Computed values

Task: estimate the r²SCAN with HSE06 band edges result for Sc_C in 4H-SiC (on the 2b site with 4 Si neighbours at a mean 1.88 Å) (remark: less sure for a partly filled d or f shell; the host's gap may be too narrow; this method missed its lab check).
Answer: E(+1/+2) - E_VBM 1.07 eV and E_CBM - E(+1/+2) 2.06 eV

Task: estimate the rev-vdW-DF2 result for Au_ad on free-standing puckered single-layer GeSe (remark: its spin or shape changed in this method; such values missed their lab check).
Answer: E(0/+1) - E_VBM 0.12 eV, E_CBM - E(0/+1) 1.07 eV, vacuum-referenced (+1/0) charge transition level -4.59 eV, E(−1/0) - E_VBM 0.44 eV, E_CBM - E(−1/0) 0.75 eV and vacuum-referenced (0/-1) charge transition level -4.27 eV

Task: estimate the PBE0-D3(BJ)//ωB97X-D3(BJ) result for the gas-phase dissociative electron attachment e⁻ + ZnCl(NMe2) → ZnCl⁻ + NMe2 (remark: not checked against measurements).
Answer: 0 K thermochemical limit for the reaction 0.61 eV

Q: What does RPBE on r²SCAN geometries give for the (0001) intrinsic stacking fault with ...ABABCBCB... stacking in hexagonal Ti in P63/mmc (under 3% compressive strain along the plane's normal, counting the work against that constant stress) (remark: not checked against measurements)?
A: The fault energy per unit area is 188 mJ/m².

Q: What does RPBE//rev-vdW-DF2 give for the reaction Rh(CH2CHCHCH2)(Cp)* → Rh(cyclo[CCHCHCHCH])(CH2CHCHCH2)* + H* on Rh(211) (remark: this method puts whole depositions too far uphill)?
A: The ΔE_rxn (species adsorbed separately) is -1.02 eV.

Q: What does HSE06 (relaxed in HSE06) give for H interstitial in 3:1:1 (In:Ga:Zn) amorphous In-Ga-Zn oxide (remark: a learned potential made the glass; not checked against measurements)?
A: The inter-site standard deviation of the lowest single-step proton migration barrier between O atoms, charge +1 is 0.23 eV.

Task: estimate the r²SCAN-D4//ωB97X-D3(BJ) result for gas-phase negative ion formation via e⁻ + GeH3F → GeH3⁻ + F (remark: not checked against measurements).
Answer: 0 K thermochemical limit for the reaction 3.68 eV

Q: What does ωB97M-V//ωB97X-D3(BJ) give for the gas-phase dissociation SiH3(NEtMe)⁺ → SiH3⁺ + NEtMe (remark: not checked against measurements)?
A: The 0 K dissociation energy is 3.82 eV.